orthorhombic AsCa$_2$HgP (space group Cmc2$_1$) by r2SCAN meta-GGA -> a-axis hole mass m$_h$,a 0.18 mₑ, m*$_h$,b 0.94 mₑ, m$_h$* (∥ c) 1.4 mₑ
C19H12BrN (space group P-1) by r²SCAN+rVV10 -> a-axis hole mass m$_h$,a 2.4 mₑ, effective mass of holes at 3° to the b-axis 20 mₑ
monoclinic Cd$_3$NaRbS$_4$ (space group Cm) by r²SCAN+rVV10 -> m*$_h$,b 0.58 mₑ, hole effective mass m$_h$* at 3° from [100] 31 mₑ
CaCoPoO5 (space group C2/c) by r²SCAN+U -> hole effective mass m$_h$* at 11° from [100] 16 mₑ, m*$_h$,b 22 mₑ
triclinic C$_{10}$H$_{10}$N$_6$ (space group P$\bar{1}$) by r²SCAN+rVV10 -> hole effective mass m$_h$* at 3° from [100] 1.8 mₑ, hole mass m$_h$ at 2 degrees from [01$\bar{1}$] 8.8 mₑ
barite-type BaBeF$_4$ by r2SCAN meta-GGA -> m*$_h$,b 8.5 mₑ, m$_h$* (∥ c) 22 mₑ, a-axis hole mass m$_h$,a 41 mₑ
V2O2BrCl (space group Pmm2) by r²SCAN+U+rVV10 -> m*$_h$,b 1.9 mₑ, a-axis hole mass m$_h$,a 3.4 mₑ
Sr3Th3PuN8 (space group R-3m) by r2SCAN meta-GGA -> in-plane (ab) hole effective mass 2.7 mₑ, m$_h$* (∥ c) 5.5 mₑ
orthorhombic CdO$_3$Ti (space group Pnma) by r2SCAN meta-GGA -> m$_h$* (∥ c) 2.4 mₑ, a-axis hole mass m$_h$,a 3.9 mₑ, m*$_h$,b 4.8 mₑ
Mn2SnF6 (space group C2/m) by r²SCAN+U -> m$_h$* (∥ c) 1.5 mₑ, m*$_h$,b 3.1 mₑ, effective hole mass m$_h$ along the reciprocal axis a* 16 mₑ
triclinic C$_{16}$H$_{16}$FN$_3$O$_4$ (space group P$\bar{1}$) by r²SCAN+rVV10 -> a-axis hole mass m$_h$,a 3.4 mₑ, hole effective mass at 8° from the normal to the ac plane 16 mₑ
trigonal F$_6$Rb$_2$Sn (space group P$\bar{3}$m1) by r2SCAN meta-GGA -> in-plane (ab) hole effective mass 19 mₑ, m$_h$* (∥ c) 18 mₑ